First-principles data

Task: estimate the r²SCAN result for Ta2Mo3 (space group #123).
Answer: ΔE_f -0.2 eV per atom

Q: What does r²SCAN give for HgZn2Se3 (space group Cc)?
A: The ΔE_f is -0.6 eV per atom.

Q: What does MACE-MPA-0 (machine-learned potential) give for RbFeS2 (space group #15)?
A: The ΔE_f is -0.8 eV per atom.

Q: What does r²SCAN give for Ga3AlP2Sb2 (space group #160)?
A: The ΔE_f is -0.3 eV per atom.

Q: What does TM give for Sn2Mo2S5Se3 (space group Cm) (remark: doubtful: it includes the strain energy of another functional's geometry)?
A: The ΔE_f is -0.5 eV per atom.

Task: estimate the r²SCAN result for TiPd4Ni3Ge4 (space group #111).
Answer: ΔE_f -0.3 eV per atom

Task: estimate the r²SCAN+rVV10 result for W3OsS4 (space group #2) (remark: doubtful: it includes the strain energy of another functional's geometry).
Answer: ΔE_f -0.3 eV per atom

Q: What does PET-OMat-S (machine-learned potential) give for Ti4Ta3NbC8 (space group C2/m)?
A: The ΔE_f is -0.8 eV per atom.

Task: estimate the PET-OMAD-S (machine-learned potential) result for Cu3SbTe3Se (space group #8).
Answer: ΔE_f 0.0 eV per atom

Q: What does r²SCAN give for ScNi2Pt3 (space group Cmmm)?
A: The ΔE_f is -0.5 eV per atom.

Q: What does LDA give for YMn2PN (space group #63) (remark: doubtful: it includes the strain energy of another functional's geometry)?
A: The ΔE_f is -1.1 eV per atom.

Task: estimate the LDA result for In3SeF7 (space group #156) (remark: doubtful: it includes the strain energy of another functional's geometry).
Answer: ΔE_f -2.2 eV per atom

Q: What does r²SCAN give for cementite (Fe3C) (space group Pnma)?
A: The ΔE_f is 0.1 eV per atom.
In the lab, it shows a formation enthalpy of 25.1 kJ/mol (298 K).

Q: What does LDA give for Ag4Au4Al (space group #8) (remark: doubtful: it includes the strain energy of another functional's geometry)?
A: The ΔE_f is -0.1 eV per atom.

Task: estimate the r²SCAN result for CsMgH3 (space group #166).
Answer: ΔE_f -0.3 eV per atom

Task: estimate the rev-vdW-DF2 result for ZnPS3 (space group #148) (remark: doubtful: it includes the strain energy of another functional's geometry).
Answer: ΔE_f -0.5 eV per atom